We ran r²SCAN+rVV10//rev-vdW-DF2 on the reaction cyclo[C(CH2CH3)(O)CHCCHCH]* → CH3CH2C(O)CHCCHCH* on Ir(211) (remark: the same calculation in rev-vdW-DF2 missed its lab check) and found that its energy barrier for the surface reaction from the adsorbed initial state is 0.85 eV.